First-principles data

Compound; Space group; Method; Heat of formation [eV atom⁻¹]; experimental value
tetragonal Rb2SeCl4Br2; I4/mmm, no. 139; PET-OMat-S+D3(BJ) (machine-learned potential); -1.38; -
monoclinic Al4N2PSb; Pm, no. 6; SevenNet-0 (machine-learned potential); -0.58; -
cubic Cu2In; Fd-3m, no. 227; DFT (LDA); -0.02; Cu2In (η, P63/mmc): formation enthalpy -24 kJ/mol
tetragonal Sc3O4Br; P4/mmm, no. 123; optB86b-vdW; -3.32; -
RbNa2TaSe4; I-42m; r2SCAN+D3(BJ)-ATM; -1.22; -
orthorhombic Ta4NbMo2; Cmmm, no. 65; PET-OMat-S (machine-learned potential); 0.02; -
Si6CSn2Ge3; C2; hybrid DFT (HSE06); 0.20; -
tetragonal RbCsAu4P2; I-4m2, no. 119; DFT-PBEsol; -0.37; -